Calculated properties

According to RPBE on r2SCAN+rVV10 geometries, the Pt(111)/Pca2_1-Hf0.5Zr0.5O2(111)/Pt(111) junction in short circuit (6 cation planes thick, ordered alloy, fcc Pt strained to fit the film, abrupt single-domain model, polarization counted from cubic fluorite, with Al in place of all the outermost cations and 1/2 O removed for each outermost cation at its top interface) (remark: not checked against measurements; an electrode reconstructed) has an up-minus-down polarization difference in n-type SBH, averaged over both electrodes of 0.29 eV.
At the r2SCAN+rVV10 level, Y,P co-doped antipolar orthorhombic Pbca HfO2 with 3.12% Y and 3.12% P on the cation sites (σ = 0, single SQS configuration, Hf30YPO64) (remark: not checked against measurements) shows a shortest lattice parameter of the pseudocubic cell of 4.998 angstrom, an intermediate pseudo-cubic cell parameter of 5.074 angstrom and a longest pseudocubic axis of 5.239 angstrom.